First-principles data

indium monophosphide [P63mc, no. 186], slip by 1/3[2-1-10] on the (0001) plane, on the shuffle plane; DFT-r2SCAN (remark: not checked against measurements); γ_usf with in-plane atomic positions held fixed and relaxation along the plane normal 1020 mJ/m²; fractional slip displacement at the energy maximum, relaxed only along the plane normal 0.5; τ_max (relaxed only along the normal) 8.20 GPa
aluminium arsenide [F-43m, no. 216], slip by 1/6[11-2] on the (111) plane, glide set, n = 2×10²⁰ cm⁻³; PBEsol on r2SCAN geometries (remark: not checked against measurements); γ_usf with in-plane atomic positions held fixed and relaxation along the plane normal 1294 mJ/m²; γ-surface energy at the full slip vector, atoms relaxed only perpendicular to the slip plane 23.7 mJ/m²
titanium diboride [P6/mmm, no. 191], shear displacement by [0001] across the (11-20) plane, interplanar spacing 1.51 Å at the slip plane; LDA on r2SCAN geometries (remark: not checked against measurements); unstable stacking-fault energy, also relaxed sideways 4848 mJ/m²
zinc telluride [F-43m, no. 216], slip by 1/2[1-10] on the (110) plane; LDA on r2SCAN geometries (remark: not checked against measurements); γ_usf with in-plane atomic positions held fixed and relaxation along the plane normal 953 mJ/m²
titanium(IV) oxide [P42/mnm, no. 136], shear displacement by [001] across the (110) plane, interplanar spacing 0.71 Å at the slip plane; PBEsol on r2SCAN geometries (remark: not checked against measurements); γ_usf with in-plane atomic positions held fixed and relaxation along the plane normal 1241 mJ/m²
carborundum [P63mc, no. 186], slip by 1/3[-1100] on the (0001) plane, 4H polytype, glide set, 2% biaxial tensile strain; HSE06 on r2SCAN geometries (remark: not checked against measurements); γ_usf with in-plane atomic positions held fixed and relaxation along the plane normal 2849 mJ/m²; γ-surface energy at the full slip vector, atoms relaxed only perpendicular to the slip plane 15.9 mJ/m²
indium monoarsenide [F-43m, no. 216], slip by 1/6[11-2] on the (111) plane, glide-set slip; DFT-r2SCAN (remark: not checked against measurements); γ_usf with in-plane atomic positions held fixed and relaxation along the plane normal 1044 mJ/m²; fractional slip displacement at the energy maximum, relaxed only along the plane normal 0.5; τ_max (relaxed only along the normal) 13.57 GPa; γ-surface energy at the full slip vector, atoms relaxed only perpendicular to the slip plane 33.9 mJ/m²
Ru [P63/mmc], slip by 1/3[-1-123] on (11-22); PBEsol on r2SCAN geometries (remark: not checked against measurements); unstable stacking-fault energy, also relaxed sideways 2375 mJ/m²
Pt [Fm-3m], slip by 1/6[11-2] on (111), under 2% tensile biaxial strain in the plane; DFT-r2SCAN (remark: not checked against measurements); γ_usf with in-plane atomic positions held fixed and relaxation along the plane normal 422 mJ/m²; fractional slip displacement at the energy maximum, relaxed only along the plane normal 0.8; τ_max (relaxed only along the normal) 5.57 GPa; γ-surface energy at the full slip vector, atoms relaxed only perpendicular to the slip plane 410 mJ/m²
AlN [F-43m], slip by 1/2[1-10] on (111), in the glide set; LDA on r2SCAN geometries (remark: not checked against measurements); unstable stacking-fault energy, also relaxed sideways 2295 mJ/m²
gallium monoarsenide [P63mc, no. 186], shear displacement by [0001] across the (10-10) plane, interplanar spacing 2.31 Å at the slip plane; DFT-r2SCAN (remark: not checked against measurements; the true top may lie between two points); γ_usf with in-plane atomic positions held fixed and relaxation along the plane normal 1477 mJ/m²; fractional slip displacement at the energy maximum, relaxed only along the plane normal 0.25; τ_max (relaxed only along the normal) 12.79 GPa
BAs [F-43m], slip by 1/2[1-10] on (111), in the shuffle set; PBEsol on r2SCAN geometries (remark: not checked against measurements); unstable stacking-fault energy, also relaxed sideways 2732 mJ/m²
tantalum monophosphide [I41md, no. 109], shear displacement by [100] across the (010) plane, interplanar spacing 1.66 Å at the slip plane; RPBE on r2SCAN geometries (remark: not checked against measurements); γ_usf with in-plane atomic positions held fixed and relaxation along the plane normal 2540 mJ/m²
ZnS [F-43m], slip by 1/6[11-2] on (111), in the glide set, under 3% tensile strain along the plane's normal, counting the work against that constant stress; HSE06 on r2SCAN geometries (remark: not checked against measurements); γ_usf with in-plane atomic positions held fixed and relaxation along the plane normal 670 mJ/m²; γ-surface energy at the full slip vector, atoms relaxed only perpendicular to the slip plane 1.1 mJ/m²
germanium [Fd-3m, no. 227], slip by 1/6[11-2] on the (111) plane, slip between the narrowly spaced planes (glide set), biaxial in-plane strain of −2%; PBEsol on r2SCAN geometries (remark: not checked against measurements); γ_usf with in-plane atomic positions held fixed and relaxation along the plane normal 1547 mJ/m²; γ-surface energy at the full slip vector, atoms relaxed only perpendicular to the slip plane 53.8 mJ/m²
zirconium(III) nitride [Fm-3m, no. 225], slip by 1/2[1-10] on the (111) plane; PBEsol on r2SCAN geometries (remark: not checked against measurements); γ_usf with in-plane atomic positions held fixed and relaxation along the plane normal 2331 mJ/m²